Rh(100) with adsorbed CCCHCHCHCC by rev-vdW-DF2 → q_Bader(ads) -0.91 e, work function change upon adsorption at one adsorbate per 1.16 nm² -0.55 eV, ω_max of the adsorbate (harmonic) 3051 1/cm